Calculated properties

Crystal & Symmetry & Theory & Calculated energy band gap [eV] \\
\hline
Ra3PaO6 & R-3 & r2SCAN meta-GGA & 0.00 \\
Ti$_3$Mo$_2$Al & P4/mmm, no. 123 & r2SCAN meta-GGA & 0.00 \\
V$_6$FeSi & Pm$\bar{3}$, no. 200 & r2SCAN meta-GGA & 0.00 \\
La$_3$Pt$_2$ZnIn$_3$ & P$\bar{6}$2m, no. 189 & r2SCAN meta-GGA & 0.00 \\
RaGaAlO4 & P321 & r2SCAN meta-GGA & 3.86 \\
AgTcH$_2$Cl$_8$ & P$\bar{1}$, no. 2 & HSE06 hybrid DFT & 1.03 \\
U$_3$Ta$_2$NbC$_6$ & C2/m, no. 12 & r2SCAN meta-GGA & 0.00 \\
La$_5$IrS$_4$ & I4/mmm, no. 139 & HSE06 hybrid DFT & 0.00 \\
Y2MnGa3 & P63/mmc & r2SCAN meta-GGA & 0.00 \\
VTe$_3$ & Cmcm, no. 63 & HSE06 hybrid DFT & 0.00 \\
hydroxylborite (Mg$_3$(BO$_3$)(OH)$_3$) & - & HSE06 hybrid DFT & 5.30 \\
Sr$_2$MgZnBi$_4$ & I$\bar{4}$m2, no. 119 & r2SCAN+rVV10 & 0.00 \\
Ba$_2$Cu$_2$SbAs & P$\bar{6}$m2, no. 187 & HSE06 hybrid DFT & 0.00 \\
NaLiZnF$_4$ & Cmcm, no. 63 & r2SCAN meta-GGA & 5.67 \\
CsKNa$_2$S$_2$ & P4mm, no. 99 & r2SCAN+rVV10 & 2.90 \\
Ni$_8$GaAs$_2$ & Immm, no. 71 & r2SCAN meta-GGA & 0.00 \\